DFT results

We ran rev-vdW-DF2//r2SCAN+rVV10 on the reaction O-H* + Hf(OiPr)4 → O-Hf(OiPr)3* + iPrOH (Hf(OiPr)4 = tetraisopropoxohafnium) at a full inhibitor layer of (dimethylamino)trimethylsilane (bound by SiMe3(NMe2) + H* → SiC3H9* + C2H7N; 2.5 per nm²) on amorphous HfO2 with 6.7 OH per nm² (1.19 nm² cell) (remark: not checked against measurements; a surface atom is drawn up, over an unknown barrier; one patch of a glass that a learned potential made; the top may be a constrained point on the way into the layer) and found that its transition-state energy relative to the separated reactants is 0.34 eV and its inhibitor-induced shift in transition-state energy (inhibited minus uninhibited surface, each at its best site) is 2.46 eV.
When the reaction N-H* + Ru(EtCp)2 → N-Ru(EtCp)* + EtCpH (Ru(EtCp)2 = bis(ethylcyclopentadienyl)ruthenium) at a full inhibitor layer of phenol (bound by phenol → C6H5O* + H*; 1.7 per nm²), less one molecule per cell, on amorphous Si<sub>3</sub>N<sub>4</sub> with surface densities of 4.3 NH<sub>2</sub> and 4.3 NH per nm² (1.16 nm² supercell) is calculated with HSE06-D3(BJ)//r2SCAN+rVV10 (remark: not checked against measurements; an unconfirmed saddle; its edge-sharing tetrahedra may be unusually reactive; one patch of a glass that a learned potential made; the slab has a lower form), the transition-state energy relative to the separated reactants is 1.27 eV, the energy barrier with respect to the adsorbed state is 2.63 eV and the inhibitor-induced shift in transition-state energy (inhibited minus uninhibited surface, each at its best site) is -0.41 eV.